Computed values

Calculations on tetragonal Ta4MoWFe2 (space group P4/mmm) ((1+1) SL) with DFT-PBEsol (remark: doubtful) yield a magnetocrystalline anisotropy energy (positive for an easy axis) of 0.194 meV/atom and a MCA energy density (+ easy axis, − easy plane) of 2.045 MJ/m³.